* α-cristobalite SiO2(101) with 4.9 OCH3 per nm², surface Si atom (bonded to 4 O; 2.8 Å below the surface's top heavy atom; one of 4 alike): HSE06 ΔSCF on r2SCAN+rVV10 geometries (remark: its lab check passed, but had no case like this) core-level Si 2p3/2 binding energy (from the vacuum level, calibrated to one measured line) 107.48 eV, core-level Si 2p3/2 binding-energy shift (relative to the substrate's own line) -0.15 eV
* bare Si(100) slab with p(2×2) dimer buckling, surface Si atom (bonded to 3 Si, and to B of the adsorbate; 0.3 Å below the adsorbate-free surface's top heavy atom) beside reacted BCl3 (split into BCl2 (on Si) and Cl (on Si)), surface concentration Γ = 0.85 nm⁻²: r2SCAN ΔSCF on r2SCAN+rVV10 geometries (remark: its lab check passed, but had no case like this; other products may be lower) core-level Si 2p3/2 binding energy (from the vacuum level of the adsorbate-free surface, calibrated to one measured line) 104.37 eV, core-level Si 2p3/2 binding-energy shift (relative to the substrate's own line) 0.12 eV, initial-state part of the Si 2p3/2 shift (relative to the substrate's own line) -0.04 eV, final-state (screening) part of the Si 2p3/2 shift (relative to the substrate's own line) 0.16 eV
* clean (001)-oriented C54 TiSi$_{2}$ surface, Si atom (in C3H9Si; bonded to 3 C, and to Si of the surface) of reacted SiMe3Cl (split into C3H9Si (on Si and Ti) and Cl (on Ti)), surface concentration Γ = 0.64 nm⁻²: r2SCAN ΔSCF on r2SCAN+rVV10 geometries (remark: its lab check passed, but had no case like this; the thin slab distorts; the surface is metastable, as it has a lower form; other products may be lower) core-level Si 2p3/2 binding energy (from the Fermi level, calibrated to one measured line) 100.08 eV, core-level Si 2p3/2 binding-energy shift (relative to the substrate's own line) 1.10 eV, initial-state part of the Si 2p3/2 shift (relative to the substrate's own line) 0.14 eV, final-state (screening) part of the Si 2p3/2 shift (relative to the substrate's own line) 0.96 eV
* pristine β-Si$_{3}$N$_{4}$(0001), surface Si atom (bonded to 3 N, and to Cl of the adsorbate; 0.2 Å below the adsorbate-free surface's top heavy atom) beside reacted HCl (split into Cl (on Si) and H (on N)), surface concentration Γ = 0.67 nm⁻²: PBEsol ΔSCF on r2SCAN+rVV10 geometries (remark: its lab check passed, but had no case like this; the surface is metastable, as it has a lower form; other products may be lower) core-level Si 2p3/2 binding energy (from the vacuum level of the adsorbate-free surface, calibrated to one measured line) 107.56 eV, core-level Si 2p3/2 binding-energy shift (relative to the substrate's own line) 0.83 eV
* bare RuAl(110), Si atom (in Cl2Si; bonded to 2 Cl, and to Ru of the surface) of reacted SiCl4 (split into Cl2Si (on Ru) and 2 × Cl (on Al and Ru)), coverage 1.00 per nm²: RPBE ΔSCF on r2SCAN+rVV10 geometries (remark: its lab check passed, but had no case like this; other products may be lower) core-level Si 2p3/2 binding energy (from the Fermi level, calibrated to one measured line) 100.67 eV
* bare CoSi2(111), ending in a Si-Co-Si trilayer, surface Si atom (bonded to 3 Co and 3 Si, and to C of the adsorbate; level with the adsorbate-free surface's top heavy atom) beside intact adsorbed acetylacetone (enol), coverage 0.91 per nm²: RPBE ΔSCF on r2SCAN+rVV10 geometries (remark: its lab check passed, but had no case like this) core-level Si 2p3/2 binding energy (from the Fermi level, calibrated to one measured line) 99.38 eV, core-level Si 2p3/2 binding-energy shift (relative to the substrate's own line) -0.11 eV
* clean (010) face of orthorhombic NiSi (Pnma, shortest axis b), surface Si atom (bonded to 4 Ni, and to C of the adsorbate; 0.1 Å above the adsorbate-free surface's top heavy atom) beside intact adsorbed CF2, surface concentration Γ = 0.89 nm⁻²: r2SCAN ΔSCF on r2SCAN+rVV10 geometries (remark: its lab check passed, but had no case like this; the thin slab distorts; the surface is metastable, as it has a lower form; at best metastable, as a reacted form is lower; a bond of the surface opens) core-level Si 2p3/2 binding energy (from the Fermi level, calibrated to one measured line) 99.11 eV, core-level Si 2p3/2 binding-energy shift (relative to the substrate's own line) -0.46 eV, initial-state part of the Si 2p3/2 shift (relative to the substrate's own line) -0.38 eV, final-state (screening) part of the Si 2p3/2 shift (relative to the substrate's own line) -0.08 eV
* p(2×2) asymmetric-dimer phase of clean Si$_{0.5}$Ge$_{0.5}$(100), surface Si atom (bonded to 3 Ge, and to N of the adsorbate; 0.4 Å below the adsorbate-free surface's top heavy atom) beside reacted SiMe2(NMe2)2 (split into C4H12NSi (on Ge and Si) and C2H6N (on Si)), surface concentration Γ = 0.82 nm⁻²: r2SCAN ΔSCF on r2SCAN+rVV10 geometries (remark: its lab check passed, but had no case like this; one random arrangement of the alloy; other products may be lower) core-level Si 2p3/2 binding energy (from the vacuum level of the adsorbate-free surface, calibrated to one measured line) 104.67 eV, core-level Si 2p3/2 binding-energy shift (relative to the substrate's own line) 0.46 eV, initial-state part of the Si 2p3/2 shift (relative to the substrate's own line) 0.23 eV, final-state (screening) part of the Si 2p3/2 shift (relative to the substrate's own line) 0.23 eV
* hydroxylated rutile SnO2(110), with 4.7 terminal OH and 4.7 bridging OH per nm², Si atom (in C3H9Si; bonded to 3 C, and to O of the surface) of the adsorbed product of the step O-H* + SiMe3(NMe2) → O-SiMe3* + HNMe2, surface concentration Γ = 0.78 nm⁻²: HSE06 ΔSCF on r2SCAN+rVV10 geometries (remark: its lab check passed, but had no case like this; the product may have lower forms) core-level Si 2p3/2 binding energy (from the vacuum level of the adsorbate-free surface, calibrated to one measured line) 105.53 eV
* Ru(0001) (clean surface), Si atom (in ClSi; bonded to Cl, and to 3 Ru of the surface) of reacted SiH3Cl (split into ClSi (on Ru) and 3 × H (on Ru)), surface concentration Γ = 0.99 nm⁻²: r2SCAN ΔSCF on r2SCAN+rVV10 geometries (remark: its lab check passed, but had no case like this; other products may be lower) core-level Si 2p3/2 binding energy (from the Fermi level, calibrated to one measured line) 99.77 eV
* amorphous HfO2 with 6.7 OH per nm², Si atom (bonded to N and 3 C) of intact adsorbed trimethyl(pyrrolidino)silane, coverage 0.84 per nm²: PBEsol ΔSCF on r2SCAN+rVV10 geometries (remark: its lab check passed, but had no case like this; one small patch, and a learned potential made the glass) core-level Si 2p3/2 binding energy (from the vacuum level of the adsorbate-free surface, calibrated to one measured line) 105.29 eV
* amorphous Al$_{2}$O$_{3}$ surface with OH at an areal density of 7.2 nm⁻², Si atom (in SiH2; bonded to 2 H, and to O and Al of the surface) of reacted SiH2 (turned into H3OSi (with OH from the slab, on Al)), surface concentration Γ = 0.90 nm⁻²: r2SCAN ΔSCF on r2SCAN+rVV10 geometries (remark: its lab check passed, but had no case like this; one small patch, and a learned potential made the glass; the surface is metastable, as it has a lower form; other products may be lower) core-level Si 2p3/2 binding energy (from the vacuum level of the adsorbate-free surface, calibrated to one measured line) 105.44 eV